First-principles data

gas-phase reaction NbCl5(py) → NbCl5 + pyridine, py: pyridine
functional: a collision-limit estimate on CCSD(T)//PBE0-D3(BJ)
remark: not checked against measurements
log10 of an upper bound on the high-pressure rate constant in s⁻¹ (200 °C): 5.9
log10 of an upper bound on the high-pressure rate constant in s⁻¹ (300 °C): 8.1
log10 of an upper bound on the high-pressure rate constant in s⁻¹ (400 °C): 9.7

product complex of the gas-phase protolysis MoCp(CO)2(NO) + HI → MoI(CO)2(NO) + CpH, spin singlet
functional: PBE0-D3(BJ)//ωB97X-D3(BJ)
remark: not checked against measurements
enthalpy at 298 K relative to the separated reactants: 10.7 kJ/mol

Nb/N co-substituted polar orthorhombic HfO₂, Nb at 3.12% of the cation sublattice and N at 1.56% of the anion sublattice, no applied stress, one SQS realization with cell contents Hf₃₁NbO₆₃N
functional: HSE06
mean static permittivity (at fixed strain): 21.5
static permittivity along the long axis a (at fixed strain): 18.6
static permittivity along b (at fixed strain): 23.3
static permittivity along the polar axis c (at fixed strain): 22.5

single interstitial Pt atom in a-TiN, optimized from starting points in the largest free-volume pockets, avg. over sites
functional: r2SCAN
remark: not checked against measurements; a learned potential made the glass; the glass settled further at some sites
solution energy (against bulk Pt): 0.48 eV

free-standing cubic (P4̄3m) ZrO₂(111) slab with 5 cation layers, at +1.5% biaxial strain, bare, held to its symmetry
functional: r2SCAN+rVV10
remark: not checked against measurements; keeps its phase only while its symmetry is held
effective coordination number in cation layer 1 (counted from the face with the higher vacuum level): 6.3
effective coordination number in cation layer 2 (counted from the face with the higher vacuum level): 7.2
effective coordination number in cation layer 3 (counted from the face with the higher vacuum level): 7.2
effective coordination number in cation layer 4 (counted from the face with the higher vacuum level): 7.2
effective coordination number in cation layer 5 (counted from the face with the higher vacuum level): 6.2

methylated amorphous SiO2 (a model of SiOCH), with 2.8 Si-CH3 and 1.4 OH per nm², reaction O-H* + SiH(NMe2)3 → O-SiH(NMe2)2* + HNMe2 (SiH(NMe2)3 = tris(dimethylamino)silane), 1.45 nm² cell
functional: rev-vdW-DF2//r2SCAN+rVV10
remark: not checked against measurements; one patch of a glass that a learned potential made; the slab may have a lower form
reaction energy (from the separated reactants to the separated products): -0.94 eV

t-phase ZrO₂ (P42/nmc) with 6.25% Y (cation-site basis) and 1.56% compensating O vacancies (O-site basis), epitaxially strained to the (001) plane of the polar phase at 0% biaxial strain, in its own lowest-energy orientation, single Zr₃₀Y₂O₆₃ SQS
functional: r2SCAN
remark: not checked against measurements
shortest edge of the pseudocubic cell: 5.088 Å
middle edge of the pseudocubic cell: 5.107 Å
longest edge of the pseudocubic cell: 5.296 Å

monoclinic HfO₂, boron at the hafnium position, total magnetization (μB): 2 for q = +1, 1 for q = 0
functional: DD-r2SCAN
remark: it has rearranged away from the named sites; the same atoms are lower as another defect; the host also self-traps holes; such values missed their lab check
vertical photoionization energy (hole release from charge +1): 2.36 eV

clean TiN(100) surface, reaction [C6H6N]* + MoO2Br2 → Br* + [C6H6N]MoO2Br at a full inhibitor layer of aniline (bound by aniline → C6H6N* + ½ H2; 4.5 per nm²), slab cell with a surface area of 1.78 nm²
functional: r2SCAN+rVV10
remark: not checked against measurements; other bonds change too
reaction energy (from the separated reactants to the separated products): 0.82 eV

dissociation of adsorbed CH₃CC into adsorbed CH₂CC and H on the Al/Ir-terminated IrAl(110) surface
functional: optB88-vdW//rev-vdW-DF2
remark: the same calculation in rev-vdW-DF2 missed its lab check
activation barrier from the adsorbed reactant: 1.07 eV

RhAl (Pm-3m), interstitial Al, Al-Al dumbbell on Al's site, oriented about ⟨01-1⟩
functional: RPBE + dilute-defect thermodynamics
remark: not checked against measurements
effective (Arrhenius) formation energy at 300 °C (stoichiometric crystal): 7.09 eV
effective (Arrhenius) formation energy at 300 °C (0.2 at.% excess Al): 6.33 eV
effective (Arrhenius) formation energy at 300 °C (0.2 at.% excess Rh): 7.85 eV

gas-phase electron–SbOBr collision process yielding the SbBr⁺ fragment ion, a neutral O atom and 2 free electrons
functional: PBE0-D3(BJ)//ωB97X-D3(BJ)
remark: not checked against measurements
thermochemical threshold energy at 0 K: 12.47 eV

an isolated pair of neutral Li and Hf atoms, lowest electronic state found, the interaction energy over the bare nuclei's repulsion
functional: scalar-relativistic r2SCAN
remark: not checked against measurements
screening function (0.4 Å apart): 0.0874
screening function (0.45 Å apart): 0.0705
screening function (0.5 Å apart): 0.0573
screening function (0.6 Å apart): 0.0388

amorphous InGaZnO_x (In/Ga/Zn molar ratio 3/1/2), O atom (bonded to 1 Ga and 3 Zn at 1.83 to 2.07 Å), pristine, quenched model 4
functional: r2SCAN with semicore states
remark: such values missed their lab check; a learned potential made the glass; the sign means little, as η is near 1
quadrupole coupling C_Q of ¹⁷O: 2.39 MHz

the gas-phase dissociative ionization e⁻ + Te(vinyl)Cl → TeCl + C2H3⁺ + 2 e⁻
functional: r2SCAN-D4//ωB97X-D3(BJ)
remark: not checked against measurements
thermochemical threshold energy at 0 K: 11.21 eV

Al/Ta co-substituted rutile TiO₂ (1 Al and 1 Ta per 8 f.u., each replacing one Ti), pseudomorphic (110) film on MoO₂, lowest-energy arrangement identified, monoclinic Cm, parent rutile axes, a ≤ b
functional: PBEsol
remark: not checked against measurements; for one orientation of the dopants; the cell is polar, so this may be a frozen ferroelectric's response; undoped rutile TiO2 comes out much too soft; includes local shifts around the defects
ionic polarization from formal charges: 3.7 μC/cm²